PbGaSbO6 [P4_2nm], temperature: 300, bands: hse06, carriers: electrons, doping: 19 | strained cells' levels (r2SCAN, without spin-orbit coupling) | electron DP constant 8.9 eV
In2Al3Sb5 [C2], temperature: 300, bands: hse06, carriers: electrons, doping: 19 | strained cells' levels (r2SCAN, without spin-orbit coupling) | electron DP constant 4.2 eV